DFT results

formula, system, theory, remark, ²⁷Al isotropic hyperfine coupling constant [MHz], axial part b of the aluminum-27 hyperfine interaction (A∥ = A_iso + 2b) [MHz]
theta-Al2O3, "nearest-neighbor N(O)–Va(Al) pair, charge +1, spin 1/2, on the Al site with 4 O at a mean 1.77 Å and the O site with 3 Al at a mean 1.83 Å, about C1 symmetry, nucleus: Al with 6 O at 1.83 to 2.00 Å, 2.7 Å from the atom with the most spin", PBEsol on HSE06 geometries, the isotropic part lacks core polarization, 46.3, 4.20
Al1 N1, "Ru(Al), charge -1, spin 1, about C3v symmetry, nucleus: Al with 4 N at 1.88 to 1.90 Å, 5.41 Å from the atom with the most spin, mean of 3 alike", HSE, the ground state is unsure; the isotropic part lacks core polarization, 0.94, 0.15